Computed values

MgCN2 (R-3m), (11-20) surface, 6.5 Å film by DFT-HSE06 -> EA 1.53 eV